| Formula | Space group | Case | Method | Fractional contribution of the defect's carbon atom to the kinetic energy of the mode | Fractional contribution of the defect's nitrogen atom to the kinetic energy of the mode |
|---|---|---|---|---|---|
| orthorhombic HfO2 | Pca21 | complex formed by a N substitutional on O and a C substitutional on O, charge 0, at a 4-fold site of O, C1 symmetry, local vibrational mode: the only one, mainly a stretch of N-C | r2SCAN meta-GGA | 0.57 | 0.42 |